amorphous InGaZnO₄, O atom (bonded to 1 In and 3 Ga; 2.49 Å from the defect) at interstitial H (charge +1; as a hydroxyl; nearest metals Ga at 2.5 Å, Zn at 2.5 Å, Zn at 2.7 Å, Ga at 2.7 Å and Ga at 2.8 Å) by HSE06 on r²SCAN geometries (remark: such values missed their lab check; a learned potential made the glass; includes a lasting rearrangement of the glass) -> C_Q(¹⁷O) -3.08 MHz